Compound; Space group; System; Theory; Remark; Result
wolframite InO4Ta; P2/c; Pt_In, doped with 25% platinum; BEEF-vdW; -; "total magnetic moment per cell 1 μB; largest atomic spin magnetic moment 0.590 μB"
AgBi3O4Br2; Amm2; Ge substituting for Bi (site 2 of 3), 1 in 9; PBEsol; doubtful: it relaxed to a cell whose proportions differ from the given one's by over 8%; "total magnetic moment per cell 1 μB; largest atomic spin magnetic moment 0.184 μB"
BeP2; P4_12_12; Li_Be, 1 of 16 replaced; PBEsol; doubtful; "total magnetic moment per cell 0.324 μB; largest atomic spin magnetic moment 0.039 μB"
LaNiO3; R-3c; H_O, 1 of 24 replaced; r2SCAN; doubtful; total magnetic moment per cell 7.504 μB
CuLaSrTe3; P-1; neutral Cu_La, calculated in a cell of 36 atoms; WC; doubtful: the moment doesn't fit the electron count, so bands are partly filled on this k-mesh; "total magnetic moment per cell 0.864 μB; largest atomic spin magnetic moment 0.192 μB"
AgCsS3Te; P2_1/c; Sb_S (site 3 of 3), 1 of 12 replaced; PBEsol; doubtful; "total magnetic moment per cell 0.127 μB; largest atomic spin magnetic moment 0.034 μB"
FeNbO6Sr2; P2_1/c; neutral Sr_Nb, calculated in a cell of 40 atoms; PBEsol; not the ground state; total magnetic moment per cell 14.93 μB
Mn3Pt; Pm-3m; Ru substituting for Mn, 16.7% Ru; PBEsol; doubtful: the cells may be in different spin or electronic states, so their differences needn't come from the stated change; total magnetic moment per cell 3.562 μB
KPZn; P6_3/mmc; Ge_P, 1 of 8 replaced; GAM; doubtful: the moment doesn't fit the electron count, so bands are partly filled on this k-mesh; "total magnetic moment per cell 0.556 μB; largest atomic spin magnetic moment 0.124 μB"
ClCsHORb; Cm; neutral V_Cl, calculated in a cell of 30 atoms; r²SCAN+D4; -; "total magnetic moment per cell 1 μB; largest atomic spin magnetic moment 0.015 μB"
Al2As6In5P; Imm2; Hf_In (site 2 of 5), 1 of 10 replaced; LDA; doubtful; "total magnetic moment per cell 0.000 μB; largest atomic spin magnetic moment 0.000 μB"
ordered CdSe0.6Te0.4; Cm; P_Te (site 1 of 2), 1 of 6 replaced; PBEsol; doubtful; "total magnetic moment per cell 0.315 μB; largest atomic spin magnetic moment 0.046 μB"
CdMgS3Zn; Cm; neutral H_i, calculated in a cell of 36 atoms; PBEsol; doubtful: the moment doesn't fit the electron count, so bands are partly filled on this k-mesh; "total magnetic moment per cell 0.889 μB; largest atomic spin magnetic moment 0.117 μB"
AlLu2O6Sc; R3; Hf_Sc, 1 of 4 replaced; r²SCAN+rVV10; -; "total magnetic moment per cell 1 μB; largest atomic spin magnetic moment 0.104 μB"
LiNbO3-type O3PbZn; R3c; neutral V_Pb, calculated in a cell of 40 atoms; SCAN; -; "total magnetic moment per cell 4 μB; largest atomic spin magnetic moment 0.663 μB"
Cl6KLaNa2; R3; neutral La_Na (site 2 of 2), calculated in a cell of 30 atoms; LDA; doubtful; "total magnetic moment per cell 0.000 μB; largest atomic spin magnetic moment 0.000 μB"
As2In6P3Sb; Pm; neutral V_P (site 3 of 3), calculated in a cell of 24 atoms; r2SCAN; doubtful: the moment doesn't fit the electron count, so bands are partly filled on this k-mesh; "total magnetic moment per cell 0.868 μB; largest atomic spin magnetic moment 0.102 μB"
MnO6SnY2; R3; neutral V_Sn, calculated in a cell of 40 atoms; optB88-vdW; -; "total magnetic moment per cell 16 μB; largest atomic spin magnetic moment 4.219 μB"
ScAl2N3; I-4m2; Fe substituting for Al, 1 in 10; PBEsol; -; "total magnetic moment per cell 5 μB; largest atomic spin magnetic moment 3.395 μB"
Ca3ZnMnO6; R-3c; Mg substituting for Zn, 1 in 4; PBEsol; not the ground state; "total magnetic moment per cell 12 μB; largest atomic spin magnetic moment 2.472 μB"
In2MnO6Sn; R-3; neutral F_i, calculated in a cell of 30 atoms; HISS; not the ground state; "total magnetic moment per cell 14 μB; largest atomic spin magnetic moment 4.445 μB"
IrNi7; Fm-3m; In_Ir, 1 of 4 replaced; HISS; doubtful; total magnetic moment per cell 28.27 μB
BBr2O3RbZn2; R32; Se_Br, 1 of 8 replaced; optPBE-vdW; -; "total magnetic moment per cell 1.004 μB; largest atomic spin magnetic moment 0.500 μB"
As3Ga3InP; Pmm2; neutral V_P, calculated in a cell of 32 atoms; Hartree-Fock; -; "total magnetic moment per cell 1 μB; largest atomic spin magnetic moment 0.170 μB"